Calculated properties

| compound | system | theory | work function with the adsorbate [eV] |
|---|---|---|---|
| Ru(0001)-(1×1)-H with H in all fcc hollows | adsorbed atomic S, adsorbed at an areal density of 0.99/nm² | r²SCAN on r²SCAN+rVV10 geometries | 4.99 |